Calculations on a substitutional boron impurity neighboring a substitutional gallium impurity in Si-I (charge -1, spin 1/2, about C3v symmetry, nucleus: Ga with 1 B at 2.32 Å and 3 Si at 2.42 to 2.43 Å, part of the defect, 2.32 Å from the atom with the most spin) with r2SCAN on HSE06 geometries (remark: probably depends on the cell's size) yield an integrated spin magnetization in the atom's Voronoi volume of 0.086 electrons.